Calculated properties

1. L12 CoPt3, Zr replacing Pt (Zr_Pt), site fraction 1/24: SevenNet-l3i5 (machine-learned potential) energy of substitution -2.67 eV
2. trigonal NbMo3Se6Te2 [No. 156], I replacing Te (I_Te) (site 1 of 2), site fraction 1/8: PET-OMAD-S (machine-learned potential) (remark: doubtful: it includes the strain energy of another functional's geometry) energy of substitution 0.62 eV
3. rhombohedral Rb3LaCl6 [No. 148], Ba replacing La (Ba_La), site fraction 1/4: PET-OMat-S (machine-learned potential) energy of substitution 2.05 eV
4. monoclinic MgInSiN3 [No. 9], Al replacing Si (Al_Si), site fraction 1/8: PET-OMat-S (machine-learned potential) (remark: doubtful: the cell isn't fully relaxed) energy of substitution 1.02 eV
5. orthorhombic ordered Ge0.125Si0.875 [No. 31], In replacing Ge (In_Ge), site fraction 1/4: DFT-PBEsol (remark: doubtful) energy of substitution 1.16 eV
6. monoclinic LiBa2AlS4 [No. 11], Br replacing S (Br_S) (site 1 of 3), site fraction 1/16: r2SCAN-L (remark: doubtful: it includes the strain energy of another functional's geometry) energy of substitution 1.39 eV
7. chalcopyrite-type zinc germanium phosphide, W replacing Ge (W_Ge), site fraction 1/10: MACE-MPA-0 (machine-learned potential) energy of substitution 1.32 eV
8. monoclinic Bi3SbSe3Te3 [No. 8], Pb replacing Bi (Pb_Bi) (site 2 of 3), site fraction 1/9: rVV10 energy of substitution 0.13 eV
9. HfZr3O8 [I-42m], Ta substituting for Zr (site 2 of 2), 1 in 12: PET-OMat-S (machine-learned potential) energy of substitution 1.86 eV
10. tetragonal Ga4Al2P3As3 [No. 115], In replacing Ga (In_Ga) (site 1 of 2), site fraction 1/16: TM (remark: doubtful: it includes the strain energy of another functional's geometry) energy of substitution 0.52 eV
11. tetragonal BeAl2SiN4 [No. 121], Sn replacing Al (Sn_Al), site fraction 1/16: DFT-HSE06 (remark: doubtful: it includes the strain energy of another functional's geometry) energy of substitution 6.56 eV
12. cubic RhCoAl2 [No. 225], Ga replacing Co (Ga_Co), site fraction 1/8: AM05 energy of substitution 2.07 eV